Simulation summary

crystal & symmetry & theory & elastic constant (C44) [GPa] & elastic constant (C55) [GPa] & elastic constant (C66) [GPa] \\
\hline
potassium sodium indium oxide (K2Na3InO4) & Pnnm & r2SCAN & 22.0 & 32.9 & 22.9 \\